Calculated properties

With r2SCAN+rVV10, we obtain for the etch step (*Si)SiF3 + Cl2(g) → *SiCl + SiClF3(g) (Cl2 breaking the last Si-Si back bond; once the site has reacted with 2 F2) on F-terminated Si(111) (one F per surface Si atom) (cell area 1.15 nm²) (remark: an adsorbed atom starts beneath the surface; its k-points omit Γ, so the gap may be too wide) a calculated gap of the thin slab with its surface states (before the step) of 1.50 eV.

Calculations on AlCo in #221 (uniaxial tension along [100] superimposed on a constant hydrostatic pressure of 4 GPa, other stress components relaxed, stress and strain relative to the hydrostatic state) with r2SCAN meta-GGA (remark: run without spin, though a magnetic state lies lower at the highest stress; past the first instability in r2SCAN) yield a distance between the Co-Co neighbours that the load stretches most (at 42.5% tensile strain) of 3.993 Å, a distance between the Co-Co neighbours that the load stretches most (at 45% tensile strain) of 4.063 Å, a distance between the Co-Co neighbours that the load stretches most (at 47.5% tensile strain) of 4.133 Å, a distance between the Co-Co neighbours that the load stretches most (at 50% tensile strain) of 4.203 Å, a distance between the Co-Co neighbours that the load stretches most (at 52.5% tensile strain) of 4.273 Å and a distance between the Co-Co neighbours that the load stretches most (at 55% tensile strain) of 4.343 Å.

With TASK on r2SCAN geometries, we obtain for orthorhombic Pmc2₁ MgZnO₂ with Ge at 1.3×10²¹ cm⁻³ on 6.25% of Zn sites (ordered alloy host, neutral periodic dopants, undoped r2SCAN lattice kept, Wyckoff site symmetry m, no SOC) (remark: not checked against measurements) a calculated band gap of the undoped host of 3.779 eV.

Calculations on an isolated Pd adatom at the A-type step (square microfacet) of Ti(0001) with RPBE yield an energy at the step's foot relative to the terrace of -0.372 eV.

With r2SCAN+rVV10, we obtain for the reaction Zn-O + H2 → Zn-H + H-O of one molecule with one Zn-O bond in Zn₂SiO₄ in the amorphous state (at a typical 1.94 Å Zn–O bond (attacked Zn with CN = 4 to O, leaving O bound to 1 Si + 2 Zn, angles 101° and 134° to the bond), final state) (remark: a learned potential made the glass; other bonds change too; reducing the cations instead may be far more favourable) a distance from the attacked Zn to the leaving O of 2.62 Å, a distance from the attacked Zn to the molecule's attacking H of 1.57 Å, a distance from the molecule's attacking H to the transferred H of 2.82 Å and a distance from the leaving O to the transferred H of 1.01 Å.

Calculations on BH adsorbed on the Rh (100) facet with optB88-vdW//rev-vdW-DF2 (remark: the same calculation in rev-vdW-DF2 missed its lab check; some starts fell apart, so it may be short-lived) yield a formation energy (against BH3(g) and H2(g)) of -2.24 eV.

With r2SCAN+rVV10, we obtain for Al(111) with Zr in a quarter of its top layer (remark: the added element's arrangement is assumed) a work function of 4.2 eV.

Calculations on the etch step (*N)2Si(OH)2 + H3PO4(g) → (*N)Si(OH)2(OPO(OH)2)···*NH (H3PO4 adding across the Si-N back bond; once the site has reacted with 1 H2O; the site also has a dative bond to *NH2) on β-Si₃N₄(0001) terminated with 6.0 NH₂/nm² and 6.0 NH/nm² (1.50 nm² supercell) with RPBE//r2SCAN+rVV10 (remark: not checked against measurements; a proton is already shared or passed in the adsorbed state) yield an adsorption energy before reaction (negative if bound) of -0.63 eV.

With HSE06 on r2SCAN geometries, we obtain for InGaZnO4 (R3m) with La on 11.1% of the Zn sites (1.4×10²¹ cm⁻³) (crystal with Ga and Zn in separate layers, periodic array of neutral dopants, at the undoped r2SCAN lattice, no spin-orbit coupling) (remark: this method missed its lab check) a Fermi level above the valence band edge of 4.392 eV, a rise of the absorption edge of 1.409 eV, an optical effective mass of the electrons of 0.448 m_e and a unscreened plasma energy of 2.05 eV.

Calculations on an O vacancy near the interface of amorphous Al₂O₃ on single-layer WSe₂ (Al₂O₃ (amorphous), 2.5 Å in from interface 2, site with aluminum coordination 3, μe at the valence band top of WSe₂ (monolayer), energy referred to O₂ molecules) with r2SCAN+rVV10 (remark: one site in one model; not converged with the cell's size; a lower structure may be missing; not checked against measurements) yield a formation energy (charge +2) of 6.01 eV.

With r2SCAN meta-GGA, we obtain for Ga on Ge's site next to Si on Ge's site in diamond-cubic Ge in Fd-3m (at the measured lattice, charge -1, C3v symmetry, local vibrational mode: the 2nd highest of 2, 2-fold degenerate) a share of the mode's kinetic energy (on the defect's Si) of 0.79, a share of the mode's kinetic energy (on a Ge 2.40 Å from the defect's Si, the highest in share of 3 such) of 0.07, a share of the mode's kinetic energy (on a Ge 2.40 Å from the defect's Si, the 2nd highest in share of 3 such) of 0.07 and a share of the mode's kinetic energy (on a Ge 2.40 Å from the defect's Si, the 3rd highest in share of 3 such) of 0.07.

Calculations on one impact of a neutral 75 eV Ar atom on adsorbate-free Cu(111) (incident along the surface normal, impact point 0.1 Å from the centre of the widest gap among the topmost atoms, path 1.36 Å from one top Cu and 1.47 Å from another top Cu, substrate at 0 K) with r2SCAN molecular dynamics (remark: one trajectory, not a mean) yield a greatest depth of the Ar (below the host's highest atom, negative above it) of 2.95 Å, a closest approach of the projectile to any Cu atom of 1.42 Å and a greatest recoil energy of any of the slab's Cu atoms of 17.13 eV.

With r2SCAN ΔSCF, we obtain for In on Ga's site next to interstitial Li in wurtzite GaN in P63mc (charge +1, atom: In with 4 N at 2.10 to 2.12 Å, part of the defect) (remark: such values missed their lab check, which had only other elements) a core-level In 3d binding-energy shift (relative to In on Ga's site at charge 0) of 0.41 eV, an initial-state part of the In 3d shift (relative to In on Ga's site at charge 0) of 0.39 eV and a final-state (screening) part of the In 3d shift (relative to In on Ga's site at charge 0) of 0.02 eV.

With r2SCAN meta-GGA, we obtain for an O atom (bonded to 2 In and 2 Ga; 2.95 Å from the defect) at interstitial H (charge +1; as a hydroxyl; nearest metals Ga at 2.4 Å, Ga at 2.6 Å, Ga at 2.7 Å, In at 2.8 Å and In at 2.9 Å) in amorphous indium gallium oxide with an atomic In:Ga ratio of 1:5 (remark: not checked against measurements; a learned potential made the glass; without the cell's charged background, about 0.2 eV higher per unit of positive charge; with the core hole its sign may differ) an initial-state O 1s binding-energy shift (relative to its element's mean in the defect-free film) of 0.53 eV and an initial-state O 1s binding-energy shift (relative to the same atom without the defect) of -0.11 eV.

With r2SCAN+rVV10, we obtain for a single Ir atom adsorbed on Au(111) at a biaxial strain of −1.5% (remark: functionals disagree on its spin) a distance to the nearest Au atom (at its lowest site) of 2.56 Å, a height above the clean surface's outermost atom (at its lowest site) of 1.82 Å, a Bader charge (at its lowest site) of 0.02 e, a magnitude of its Hirshfeld spin moment (at its lowest site) of 1.35 μB and an energy in the hcp hollow less that in the fcc hollow of 0.085 eV.

With binary-encounter-Bethe (BEB) theory on G0W0 levels//ωB97X-D3(BJ), we obtain for gaseous NF2 (name: nitrogen difluoride) (remark: not checked against measurements) an electron-impact ionization rate coefficient (Maxwellian electrons, kT = 2 eV) of 1.3e-17 m³/s, an electron-impact ionization rate coefficient (Maxwellian electrons, kT = 3 eV) of 1.8e-16 m³/s, an electron-impact ionization rate coefficient (Maxwellian electrons, kT = 5 eV) of 2e-15 m³/s and an electron-impact ionization rate coefficient (Maxwellian electrons, kT = 10 eV) of 1.6e-14 m³/s.